Calculated properties

Mg5ZnSi2O10 in C2/m, No. 12; SevenNet-l3i5 (machine-learned potential) (remark: doubtful: the cell and its end members may not have kept one structure); ΔE_mix vs. P4/nmm Zn3SiO5 and P4/nmm Mg3SiO5: -0.293 meV per atom